Q: What does PBEsol give for a 5-atom W cluster on Al(111) (lowest form found, unreacted with the surface) (remark: the same calculation in r2SCAN+rVV10 missed its lab check; rests on an intact structure that is metastable against reacting with the surface)?
A: The energy released per atom when isolated adatoms aggregate into the cluster (positive if exothermic) is 2.08 eV, the detachment energy of one atom to an isolated adatom is 2.66 eV, the ΔE per atom relative to bulk metal is 2.40 eV and the energy released per atom on forming the adsorbed cluster from free gas-phase atoms (positive if exothermic) is 6.74 eV.

Q: What does r2SCAN give for the vacancy–boron complex (V_N–B_Al) in AlN (aluminum nitride) (in the q = -1 charge state) (remark: such values missed their lab check, which had only other elements)?
A: The initial-state Al 2p core-level shift (CLS, binding-energy scale) from pristine bulk for one atom in the shell 3.6 Å from the defect center, higher in value of the shell's 2 site classes is -0.89 eV, the Al 2p EB(defective) − EB(pristine) in the initial-state picture for an atom 3.9 Å from the defect centre is -0.28 eV and the Al 2p EB(defective) − EB(pristine) in the initial-state picture for an atom 4.2 Å from the defect centre is -0.91 eV.

Q: What does rev-vdW-DF2 give for HF* → F* + H* on Mo(111) (remark: not checked against measurements)?
A: The reaction energy with each species adsorbed separately is -1.51 eV.

Task: estimate the LAK on r2SCAN geometries result for an O atom (bonded to 2 In and 2 Zn at 1.95 to 2.24 Å) in am-InGaZnO4 (defect-free quenched configuration #3) (remark: such values missed their lab check; a learned potential made the glass).
Answer: NQCC C_Q for ¹⁷O 1.80 MHz

Task: estimate the optB88-vdW//rev-vdW-DF2 result for SiHF* → SiF* + H* on Ir(111) (remark: the same calculation in rev-vdW-DF2 missed its lab check; the saddle is mainly another motion than the bond's breaking).
Answer: activation barrier relative to the adsorbed reactant 0.08 eV

Task: estimate the LAK on r2SCAN geometries result for an O atom (bonded to 3 Ga; 2.89 Å from the defect) at an O vacancy holding one H (charge +1; as H on metal; the missing O was bonded to 3 Ga; nearest metals Ga at 1.9 Å, Ga at 2.2 Å, Ga at 2.3 Å, Ga at 3.3 Å and Ga at 3.7 Å) in am-Ga2O3 (remark: such values missed their lab check; a learned potential made the glass).
Answer: NQCC C_Q for ¹⁷O 5.33 MHz

Task: estimate the ωB97X-D3(BJ) result for the gas-phase oxidative addition Rh(MeCp) + H2 → RhH2(MeCp).
Answer: entropy change of the reaction at 298 K and 1 bar -135.7 J/(mol K) and zero-point vibrational energy contribution to the heat of reaction 17.4 kJ/mol

Q: What does rev-vdW-DF2 give for the band of the Si-H stretch of SiH bonded to four Si (one mode per cell) at the reacting site after the step BH3(g) → BH2* + H* (at an adatom and the nearest rest atom (bare Si and bare Si)) on clean Si(111)-2×2 with adatoms (slab model with a cell area of 1.5 nm²) (remark: not checked against measurements; the product may have lower forms)?
A: The infrared intensity per cell for polarization perpendicular to the surface is 58 km/mol.

Task: estimate the rev-vdW-DF2 result for CH3CCHCCH3(ads) on IrAl(110) with Al/Ir termination.
Answer: net adsorbate charge (Bader partitioning of the electron density) -0.30 e, adsorption-induced work function change at a coverage of one adsorbate per 1.02 nm² -0.64 eV and maximum harmonic vibrational wavenumber of the adsorbate 2997 cm-1

Task: estimate the r2SCAN result for an O atom (neighbours Zn at 1.95 Å (which has 4 O), Zn at 2.02 Å (3 O), In at 2.08 Å (6 O), Zn at 2.09 Å (5 O); 2.64 Å from the defect) at an O vacancy holding two H (charge 0; as two H on metals; the missing O was bonded to 1 Ga and 3 Zn; nearest metals Ga at 1.8 Å, Zn at 2.0 Å, Zn at 2.2 Å, Zn at 2.2 Å and Ga at 3.0 Å) in amorphous In-Ga-Zn-O (In:Ga:Zn = 1:3:2) (remark: such values missed their lab check; a learned potential made the glass).
Answer: NQCC C_Q for ¹⁷O 2.69 MHz and asymmetry parameter of the nuclear quadrupole interaction 0.70

Q: What does r2SCAN+rVV10//rev-vdW-DF2 give for the reaction Ru(dmbd)(CO)3* → Ru(dmbd)(CO)2* + CO* on Ru(0001) precovered with 7.5 O per nm² (1.59 nm² cell, dmbd: 2,3-dimethylbutadiene) (remark: the same calculation in rev-vdW-DF2 missed its lab check on clean surfaces' barriers)?
A: The ETS − E(gas-phase reactant) is -2.66 eV and the transition-state destabilization relative to the clean surface, both energies referenced to the gas (positive = less stable) is 1.56 eV.

Q: What does r2SCAN on r2SCAN+rVV10 geometries give for the adsorbed product of the step SiMe3* → SiMe2* + Me* (earlier: SiMe3(NMe2) dissociates at its bond to NMe2) on uncovered (110) face of tungsten (0.88 nm⁻² coverage) (remark: the product may have lower forms)?
A: The work function after adsorption is 3.66 eV.